Calculations on B6AlSb7 (Cm, monoclinic) with GGA-PBE (remark: doubtful: the gap is so narrow that the bands may be inverted) yield a mean electron mass of 0.35 m_e.
With GGA-PBEsol, we obtain for Hf2LaKO6 (P4/mmm, tetragonal) a mean electron mass of 0.56 m_e.
With PBE+D3(BJ), we obtain for W2SSe3 (P3m1) a mean electron mass of 0.47 m_e.
With revPBE, we obtain for matlockite (PbFCl) (P4/nmm, tetragonal) a mean electron mass of 0.43 m_e.
Calculations on AlGa2As3 (Imm2, orthorhombic) (-0.8% strain applied along the [010] axis) with GLLB-SC yield a mean electron mass of 0.07 m_e.
Calculations on NbBiLi2O6 (Amm2, orthorhombic) with GGA-PBE (remark: doubtful) yield a mean electron mass of 0.66 m_e.
Calculations on Ge2SiN4 (Pm, monoclinic) with GGA-PBEsol yield a mean electron mass of 0.33 m_e.
Calculations on CoVSi (F-43m, cubic) with AM05 yield a mean electron mass of 0.35 m_e.
Calculations on Ga4InBN6 (P3m1, trigonal) with LDA yield a mean electron mass of 0.20 m_e.
With mBJ, we obtain for LiZnP (F-43m) (+2% biaxial strain in the (001) plane, other dimensions held) (remark: doubtful: the result may have an error that comes from the set-up or the analysis) a mean electron mass of 0.35 m_e.
With WC, we obtain for HfSiO4 (Cmmm, orthorhombic) (under +4.5% shear between [010] and [100]) a mean electron mass of 0.54 m_e.
With GGA-PBEsol, we obtain for TaBiSr2O6 (Pmm2, orthorhombic) (under an applied pressure of 8 GPa) (remark: doubtful) a mean electron mass of 1.34 m_e.
Calculations on LaScB2Se6 (R-3) with r²SCAN yield a mean electron mass of 1.04 m_e.
With GGA-PBEsol, we obtain for Si2CN4 (Aea2, orthorhombic) (+1% biaxial strain parallel to (001)) a mean electron mass of 1.04 m_e.
With LAK, we obtain for SiC (P6_3mc, hexagonal) a mean electron mass of 0.43 m_e. As measured, SiC (α, P63mc) has an electron mass of 0.6 m_e (averaged effective mass).
With LDA, we obtain for ordered Sn0.125Si0.875C (Cm, monoclinic) (remark: doubtful) a mean electron mass of 0.35 m_e.